Simulation summary

| Formula | Case | Theory | Remark | Result |
|---|---|---|---|---|
| (0001) face of beta-Si$_3$N$_4$ carrying 6.0 NH$_2$ sites and 6.0 NH sites per nm² | band of the bend of NH bonded to two Si (the higher in wavenumber of 2 such; 2 modes per cell) at the reacting site before the step N-H* + MoF6 → N-MoF5* + HF, lateral cell size 1.5 nm² | r²SCAN+rVV10 | such values missed their lab check in r2SCAN+rVV10 | minimum harmonic wavenumber among the band's modes 1210 cm⁻¹; harmonic wavenumber of the highest mode in the band 1226 cm⁻¹; harmonic IR band position for out-of-plane polarization 1225 cm⁻¹; infrared absorption wavenumber (harmonic approx., in-plane field) 1215 cm⁻¹ |
| hydroxylated MgO(111), with 13.1 bridging OH per nm² | band of the O-H stretch of OH bonded to three Mg (12 modes per cell), lateral cell size 0.9 nm² | r²SCAN+rVV10 | such values missed their lab check in r2SCAN+rVV10 | minimum harmonic wavenumber among the band's modes 3900 cm⁻¹; harmonic wavenumber of the highest mode in the band 3906 cm⁻¹ |
| amorphous SiO$_2$ slab bearing 4.1 OH per square nanometer of surface | band of the antisymmetric C-H stretch of CH3 bonded to O (4 modes per cell) at the reacting site after the step O-H* + SiPh(OMe)3 → O-SiPh(OMe)2* + MeOH, lateral cell size 1.5 nm² | r²SCAN+rVV10 | such values missed their lab check in r2SCAN+rVV10; one small patch, and a learned potential made the glass; the product may have lower forms | minimum harmonic wavenumber among the band's modes 3063 cm⁻¹; harmonic wavenumber of the highest mode in the band 3128 cm⁻¹; harmonic IR band position for out-of-plane polarization 3102 cm⁻¹; infrared absorption wavenumber (harmonic approx., in-plane field) 3086 cm⁻¹ |
| Ru(0001), with a quarter layer of O in hcp hollows (2×2) | band of the antisymmetric Ru-O stretch of O bonded to three Ru (8 modes per cell), lateral cell size 1.0 nm² | r²SCAN+rVV10 | such values missed their lab check in r2SCAN+rVV10 | minimum harmonic wavenumber among the band's modes 407 cm⁻¹; harmonic wavenumber of the highest mode in the band 429 cm⁻¹ |
| clean Si(001)-2×1 | band of the bend of SiH bonded to three Si (2 modes per cell) at the reacting site after the step SiHCl3(g) → SiCl3* + H* (at the two atoms of one dimer (bare Si and bare Si)), 2.4 nm² cell | r²SCAN+rVV10 | the product may have lower forms | minimum harmonic wavenumber among the band's modes 612 cm⁻¹; harmonic wavenumber of the highest mode in the band 617 cm⁻¹ |
| Ge(100)-(2×1):H,OH (one of each per dimer, OH at the same end of every dimer in a row) | band of the Ge-O stretch of OH bonded to Ge (2 modes per cell) at the reacting site before the step O-H* + Hf(NMe2)4 → O-Hf(NMe2)3* + HNMe2, lateral cell size 1.3 nm² | r²SCAN+rVV10 | - | minimum harmonic wavenumber among the band's modes 642 cm⁻¹; harmonic wavenumber of the highest mode in the band 652 cm⁻¹ |
| hydrogen-covered (0001) face of 4H-SiC with bilayer-height steps | band of the bend of CH bonded to three Si (2 modes per cell) at the reacting site before the step H* + H* → H2(g) (at an atom of a step's edge and the lower terrace's nearest (C-H and Si-H); with very narrow terraces), lateral cell size 2.6 nm² | r²SCAN+rVV10 | - | minimum harmonic wavenumber among the band's modes 965 cm⁻¹; harmonic wavenumber of the highest mode in the band 979 cm⁻¹; harmonic IR band position for out-of-plane polarization 979 cm⁻¹; infrared absorption wavenumber (harmonic approx., in-plane field) 967 cm⁻¹ |
| AlN(10$\bar{1}$0) slab with a single H adsorbed on every top-layer N and a single NH$_2$ on every top-layer Al | band of the umbrella of CH3 bonded to N (3 modes per cell) at the reacting site after the step N-H* + Hf(NEtMe)4 → N-Hf(NEtMe)3* + HNEtMe, lateral cell size 0.9 nm² | r²SCAN+rVV10 | noisy force constants; the product may have lower forms | minimum harmonic wavenumber among the band's modes 1427 cm⁻¹; harmonic wavenumber of the highest mode in the band 1432 cm⁻¹ |